Computed values

ordered Ga0.5Al0.5Se (P-6m2, #187), -2% (0001) biaxial strain | rev-vdW-DF2 | average electron effective mass: 0.55 m_e
C14H9I (Pnma) | r²SCAN+D3(BJ) | average electron effective mass: 2.05 m_e
NaCrTe2 (P-3m1, #164) | PBEsol (remark: doubtful: the gap is so narrow that the bands may be inverted) | average electron effective mass: 0.31 m_e
rhombohedral LaGaO3 (R-3c) | PBEsol | average electron effective mass: 0.50 m_e
Li3POSe3 (Cm, #8) | PBEsol | average electron effective mass: 0.82 m_e
SeOH2 (Pca21) | LDA (remark: doubtful: it relaxed to a cell whose proportions differ from the given one's by over 8%) | average electron effective mass: 0.36 m_e
LiTiRhPb (F-43m, #216) | LDA (VWN) | average electron effective mass: 0.98 m_e
K2CaBr4 (I4/mmm, #139) | LAK | average electron effective mass: 0.41 m_e
SrPbH2O2ClBr (P3m1, #156), under uniaxial strain of +0.8% in the [11-20] direction | MS1 | average electron effective mass: 0.57 m_e
C9H5F3MoO3 (P1, #1), at a pressure of 2 GPa | optB86b-vdW (remark: doubtful) | average electron effective mass: 9.09 m_e
cubic CaSiO3 perovskite (Pm-3m) | LDA (VWN) | average electron effective mass: 0.39 m_e
InGa3Al3As7 (R3m, #160), -2.25% (0001) biaxial strain | HSE06 | average electron effective mass: 0.09 m_e
CrO (P42/mmc, #131) | r²SCAN | average electron effective mass: 0.94 m_e
C26H18Se2 (P-1, #2), at a pressure of 1 GPa | r²SCAN (remark: doubtful) | average electron effective mass: 7.61 m_e
MgCdZnSe3 (P63mc, #186) | HSE12 | average electron effective mass: 0.15 m_e
Na2SeS (P63mc) | GLLB-SC | average electron effective mass: 0.49 m_e